Calculated properties

clean (100) surface of TiN, reaction PhSH → SPh* + H* (by S-H scission, with the H going to the surface's N; PhSH = benzenethiol), surface cell area 1.16 nm² / r2SCAN+rVV10 / q_B(reacting Ti, TS) from Bader charge analysis 1.85 e / q_B(reacting N, TS) from Bader charge analysis -1.75 e / q_B(reacting S, TS) from Bader charge analysis -0.26 e / q_B(reacting H, TS) from Bader charge analysis 0.23 e